When the reaction GeCl2(g) → GeCl2* (addition to dangling bonds; the Ge atom bridges the two sites) at two neighbouring atoms of a step's edge (bare Si and bare Si) on otherwise hydrogen-covered silicon (001)-(2×1) surface with SB steps in the nonrebonded configuration (cell cross-section 4.73 nm² parallel to the surface) is calculated with HSE06-D3(BJ)//r²SCAN+rVV10 (remark: not checked against measurements), the reaction energy relative to the separated reactants is -1.95 eV.